r2SCAN-D4//PBE0-D3(BJ) run on gas-phase reaction MoCp(allyl)(CO)2 → MoCp(allyl)(CO) + CO (remark: this method missed its lab check; a ground state's spin is unsure) finished: reaction enthalpy for bond cleavage at 298 K = 228.8 kJ/mol